{"compound": "Zr5Ge3(10-10)/Cs2PtC2(10-10) interface", "method": "r²SCAN+rVV10", "shortest film–substrate distance [Å]": 3.70, "interfacial dipole [eV]": 2.62}
{"compound": "Ir2P(110)/cubic ZnS(110) interface", "method": "r²SCAN+rVV10", "shortest film–substrate distance [Å]": 2.31, "interfacial dipole [eV]": 0.05}
{"compound": "IrO2(101)/InP(110) interface", "method": "r²SCAN+rVV10", "shortest film–substrate distance [Å]": 1.66, "interfacial dipole [eV]": 0.70}
{"compound": "HfSiS(001)/hexagonal CdSe(10-10) interface", "method": "r²SCAN+rVV10", "shortest film–substrate distance [Å]": 2.95, "interfacial dipole [eV]": -0.14}
{"compound": "P4/nmm ThOTe(001) on Fd-3m MgAl2O4(100)", "method": "r²SCAN+rVV10", "shortest film–substrate distance [Å]": 2.41, "interfacial dipole [eV]": -0.11}
{"compound": "fcc Co(100)/CuAlSe2(103) interface", "method": "r²SCAN+rVV10", "shortest film–substrate distance [Å]": 2.35, "interfacial dipole [eV]": -0.45}
{"compound": "c-BN(100)/SiO2(001) (P4_12_12) interface", "method": "r²SCAN+rVV10", "shortest film–substrate distance [Å]": 1.36, "interfacial dipole [eV]": -1.70}
{"compound": "Ca(111)/Lu2O3(110) interface", "method": "r²SCAN+rVV10", "shortest film–substrate distance [Å]": 2.19, "interfacial dipole [eV]": 1.82}
{"compound": "P4/nmm HfSiS(001) on Fd-3m ZnAl2S4(100)", "method": "r²SCAN+rVV10", "shortest film–substrate distance [Å]": 2.42, "interfacial dipole [eV]": -0.34}
{"compound": "TaS2(0001)/Bi2Te2S(0001) interface", "method": "r²SCAN+rVV10", "shortest film–substrate distance [Å]": 3.46, "interfacial dipole [eV]": 0.63}
{"compound": "Ti2GaC(0001)/InSe(0001) (P6_3/mmc) interface", "method": "r²SCAN+rVV10", "shortest film–substrate distance [Å]": 2.44, "interfacial dipole [eV]": -0.26}
{"compound": "Fm-3m NiSi2(110) on Fd-3m La2Zr2O7(110)", "method": "r²SCAN+rVV10", "shortest film–substrate distance [Å]": 1.68, "interfacial dipole [eV]": 1.84}